DFT results

Calculations on C15 NdIr₂ with r²SCAN yield a states at the Fermi level per eV per atom of its element (Nd 5d) of 0.29 and a states at the Fermi level per eV per atom of its element (Ir 5d) of 0.40.

Calculations on Pd₄CuSn (space group C2/m) with r²SCAN yield a states at the Fermi level per eV per atom of its element (Pd 4d) of 0.30, a states at the Fermi level per eV per atom of its element (Cu 3d) of 0.12, a states at the Fermi level per eV per atom of its element (Sn 5s) of 0.14 and a states at the Fermi level per eV per atom of its element (Sn 5p) of 0.31.

Calculations on NbPdBi (space group I4/mmm) with r²SCAN yield a states at the Fermi level per eV per atom of its element (Nb 4d) of 1.23, a states at the Fermi level per eV per atom of its element (Pd 4d) of 0.46, a states at the Fermi level per eV per atom of its element (Bi 6s) of 0.037 and a states at the Fermi level per eV per atom of its element (Bi 6p) of 0.41.

With r²SCAN, we obtain for La₂Pd₄AlSn₃ (space group P-4m2) a states at the Fermi level per eV per atom of its element (La 5d) of 0.93, a states at the Fermi level per eV per atom of its element (La 4f) of 0.088, a states at the Fermi level per eV per atom of its element (Pd 4d) of 0.27, a states at the Fermi level per eV per atom of its element (Al 3p) of 0.55, a states at the Fermi level per eV per atom of its element (Sn 5s) of 0.033 and a states at the Fermi level per eV per atom of its element (Sn 5p) of 0.54.

With r²SCAN, we obtain for Mg4PdPt (space group C2/m) a states at the Fermi level per eV per atom of its element (Pd 4d) of 0.14 and a states at the Fermi level per eV per atom of its element (Pt 5d) of 0.21.

Calculations on BaCa₂Au (space group Immm) with r²SCAN yield a states at the Fermi level per eV per atom of its element (Ba 5d) of 1.06, a states at the Fermi level per eV per atom of its element (Ca 3d) of 0.61 and a states at the Fermi level per eV per atom of its element (Au 5d) of 0.047.

With r²SCAN, we obtain for Ca₂IrGe₂ (space group C2/m) a states at the Fermi level per eV per atom of its element (Ca 3d) of 0.26, a states at the Fermi level per eV per atom of its element (Ir 5d) of 0.43, a states at the Fermi level per eV per atom of its element (Ge 4s) of 0.019 and a states at the Fermi level per eV per atom of its element (Ge 4p) of 0.31.

With r²SCAN, we obtain for Ca₂MgPd₂ (space group Immm) a states at the Fermi level per eV per atom of its element (Ca 3d) of 0.37 and a states at the Fermi level per eV per atom of its element (Pd 4d) of 0.099.

With r²SCAN, we obtain for VWRuPt (space group Pmmm) a states at the Fermi level per eV per atom of its element (V 3d) of 1.08, a states at the Fermi level per eV per atom of its element (W 5d) of 0.65, a states at the Fermi level per eV per atom of its element (Ru 4d) of 0.54 and a states at the Fermi level per eV per atom of its element (Pt 5d) of 0.21.

Calculations on Sc₃TaRh₄ (space group P4/mmm) with r²SCAN yield a states at the Fermi level per eV per atom of its element (Sc 3d) of 0.29, a states at the Fermi level per eV per atom of its element (Ta 5d) of 1.25 and a states at the Fermi level per eV per atom of its element (Rh 4d) of 0.45.

Calculations on Ba2CaAg3Bi4 (space group P-4m2) with r²SCAN+rVV10 yield a states at the Fermi level per eV per atom of its element (Ba 5d) of 0.11, a states at the Fermi level per eV per atom of its element (Ca 3d) of 0.027, a states at the Fermi level per eV per atom of its element (Ag 4d) of 0.030, a states at the Fermi level per eV per atom of its element (Bi 6s) of 0.018 and a states at the Fermi level per eV per atom of its element (Bi 6p) of 0.20.

Calculations on Pa₃Ni₄Si₄ (space group Immm) with r²SCAN yield a states at the Fermi level per eV per atom of its element (Pa 6d) of 0.47, a states at the Fermi level per eV per atom of its element (Pa 5f) of 1.35, a states at the Fermi level per eV per atom of its element (Ni 3d) of 0.38 and a states at the Fermi level per eV per atom of its element (Si 3p) of 0.20.

Calculations on MgVRuRh (space group F-43m) with r²SCAN yield a states at the Fermi level per eV per atom of its element (V 3d) of 0.17, a states at the Fermi level per eV per atom of its element (Ru 4d) of 0.041 and a states at the Fermi level per eV per atom of its element (Rh 4d) of 0.038.

With r²SCAN, we obtain for FePd₄Ag₂ (space group R-3m) a states at the Fermi level per eV per atom of its element (Fe 3d) of 0.87, a states at the Fermi level per eV per atom of its element (Pd 4d) of 0.63 and a states at the Fermi level per eV per atom of its element (Ag 4d) of 0.043.

With r²SCAN, we obtain for La₂Ru₅B₄ (space group Fmmm) a states at the Fermi level per eV per atom of its element (La 5d) of 0.44, a states at the Fermi level per eV per atom of its element (La 4f) of 0.089, a states at the Fermi level per eV per atom of its element (Ru 4d) of 0.82 and a states at the Fermi level per eV per atom of its element (B 2p) of 0.27.

With r²SCAN, we obtain for YTa₂Al₄ (space group I4/mmm) a states at the Fermi level per eV per atom of its element (Y 4d) of 0.47, a states at the Fermi level per eV per atom of its element (Ta 5d) of 0.75 and a states at the Fermi level per eV per atom of its element (Al 3p) of 0.13.

With r²SCAN+rVV10, we obtain for Ag₄Te₃Se₂ (space group C2/m) a states at the Fermi level per eV per atom of its element (Ag 4d) of 0.088, a states at the Fermi level per eV per atom of its element (Te 5s) of 0.007, a states at the Fermi level per eV per atom of its element (Te 5p) of 0.33 and a states at the Fermi level per eV per atom of its element (Se 4p) of 0.35.

With r²SCAN, we obtain for BaAg3 (space group R-3m) a states at the Fermi level per eV per atom of its element (Ba 5d) of 0.60 and a states at the Fermi level per eV per atom of its element (Ag 4d) of 0.033.

With r²SCAN, we obtain for Mg₁₄NbGa (space group Amm2) a states at the Fermi level per eV per atom of its element (Nb 4d) of 1.09, a states at the Fermi level per eV per atom of its element (Ga 4s) of 0.059 and a states at the Fermi level per eV per atom of its element (Ga 4p) of 0.32.

With r²SCAN+rVV10, we obtain for Ba₄IrI₂Br (space group P2/m) a states at the Fermi level per eV per atom of its element (Ba 5d) of 0.84, a states at the Fermi level per eV per atom of its element (Ir 5d) of 0.12, a states at the Fermi level per eV per atom of its element (I 5p) of 0.050 and a states at the Fermi level per eV per atom of its element (Br 4p) of 0.063.

With r²SCAN, we obtain for BaAg₂Ga₂ (space group I4/mmm) a states at the Fermi level per eV per atom of its element (Ba 5d) of 0.58, a states at the Fermi level per eV per atom of its element (Ag 4d) of 0.061, a states at the Fermi level per eV per atom of its element (Ga 4s) of 0.053 and a states at the Fermi level per eV per atom of its element (Ga 4p) of 0.62.

With r²SCAN, we obtain for Sc₂AuGa (space group P4/mmm) a states at the Fermi level per eV per atom of its element (Sc 3d) of 0.85, a states at the Fermi level per eV per atom of its element (Au 5d) of 0.18, a states at the Fermi level per eV per atom of its element (Ga 4s) of 0.032 and a states at the Fermi level per eV per atom of its element (Ga 4p) of 0.46.

Calculations on PaMn₂Si₂C (space group P4/mmm) with r²SCAN yield a states at the Fermi level per eV per atom of its element (Pa 6d) of 0.27, a states at the Fermi level per eV per atom of its element (Pa 5f) of 1.28, a states at the Fermi level per eV per atom of its element (Mn 3d) of 0.68, a states at the Fermi level per eV per atom of its element (Si 3p) of 0.16 and a states at the Fermi level per eV per atom of its element (C 2p) of 0.10.

With r²SCAN, we obtain for HfRhIrCu (space group Pmmm) a states at the Fermi level per eV per atom of its element (Hf 5d) of 0.25, a states at the Fermi level per eV per atom of its element (Rh 4d) of 1.19, a states at the Fermi level per eV per atom of its element (Ir 5d) of 1.33 and a states at the Fermi level per eV per atom of its element (Cu 3d) of 0.47.

Calculations on Y₃Pt₂Zn (space group P4/mmm) with r²SCAN yield a states at the Fermi level per eV per atom of its element (Y 4d) of 0.57, a states at the Fermi level per eV per atom of its element (Pt 5d) of 0.22 and a states at the Fermi level per eV per atom of its element (Zn 3d) of 0.011.

With r²SCAN+rVV10, we obtain for Y₅Sb₄As (space group I4/mmm) a states at the Fermi level per eV per atom of its element (Y 4d) of 0.13, a states at the Fermi level per eV per atom of its element (Sb 5s) of 0.00, a states at the Fermi level per eV per atom of its element (Sb 5p) of 0.082, a states at the Fermi level per eV per atom of its element (As 4s) of 0.00 and a states at the Fermi level per eV per atom of its element (As 4p) of 0.051.

With r²SCAN, we obtain for TaB (space group Cmcm) a states at the Fermi level per eV per atom of its element (Ta 5d) of 0.35 and a states at the Fermi level per eV per atom of its element (B 2p) of 0.043.

Calculations on La₆Mg₂₃Ge (space group Fm-3m) with r²SCAN yield a states at the Fermi level per eV per atom of its element (La 5d) of 1.39, a states at the Fermi level per eV per atom of its element (La 4f) of 0.097, a states at the Fermi level per eV per atom of its element (Ge 4s) of 0.011 and a states at the Fermi level per eV per atom of its element (Ge 4p) of 0.15.

Calculations on Nb₂C (space group P-3m1) with r²SCAN yield a states at the Fermi level per eV per atom of its element (Nb 4d) of 0.38 and a states at the Fermi level per eV per atom of its element (C 2p) of 0.029.

Calculations on La₈RuIn₂ (space group C2/m) with r²SCAN yield a states at the Fermi level per eV per atom of its element (La 5d) of 0.90, a states at the Fermi level per eV per atom of its element (La 4f) of 0.11, a states at the Fermi level per eV per atom of its element (Ru 4d) of 0.41, a states at the Fermi level per eV per atom of its element (In 5s) of 0.015 and a states at the Fermi level per eV per atom of its element (In 5p) of 0.19.

With r²SCAN, we obtain for BaLa₃ (space group P4/mmm) a states at the Fermi level per eV per atom of its element (Ba 5d) of 0.88, a states at the Fermi level per eV per atom of its element (La 5d) of 0.88 and a states at the Fermi level per eV per atom of its element (La 4f) of 0.082.

Calculations on Fe₂NiAuN (space group P4/mmm) with r²SCAN yield a states at the Fermi level per eV per atom of its element (Fe 3d) of 0.54, a states at the Fermi level per eV per atom of its element (Ni 3d) of 0.47, a states at the Fermi level per eV per atom of its element (Au 5d) of 0.099 and a states at the Fermi level per eV per atom of its element (N 2p) of 0.077.